| compound | space group | method | result |
|---|---|---|---|
| Al2Zn4Ag | R-3m, #166 | r²SCAN | EFG Vzz (Ag) 4.20 ×10²¹ V/m²; asymmetry parameter of the electric field gradient at Ag 0.00; EFG Vzz (Al) 0.55 ×10²¹ V/m²; asymmetry parameter of the electric field gradient at Al 0.00; Al NQCC (absolute value) 1.96 MHz; position of the highest-frequency peak in the aluminum NQR spectrum 0.589 MHz |
| FeSn2V3(PO4)6 | P1 | r²SCAN+U | EFG Vzz (Fe) 1.82 ×10²¹ V/m²; asymmetry parameter of the electric field gradient at Fe 0.26 |
| Sr5Al5Bi | P-6m2 | r²SCAN | EFG Vzz (Bi) -3.62 ×10²¹ V/m²; asymmetry parameter of the electric field gradient at Bi 0.00; Bi NQCC (absolute value) 36.9 MHz; position of the highest-frequency peak in the bismuth NQR spectrum 6.15 MHz |
| V4PbBa3O14 | P-1, #2 | r²SCAN | EFG Vzz (Pb) -18.7 ×10²¹ V/m²; asymmetry parameter of the electric field gradient at Pb 0.90 |